Calculated properties

[r2SCAN+U] monoclinic Gd₃VO₅(OH)₃ [P2₁/m, No. 11]: volume = 11.2 Å³ per atom
[r2SCAN+rVV10] rhombohedral RbK₂Au₃P₂ [R-3m, No. 166]: volume = 26.4 Å³ per atom